Computed values

Mg substituting for Sc at the Σ5 (310)[001] symmetric tilt grain boundary in L12 Al3Sc, 0.95 solute atoms per nm²
functional: RPBE
remark: not checked against measurements
segregation energy relative to the equivalent site in bulk Al3Sc (negative if bound), most stable site: -0.92 eV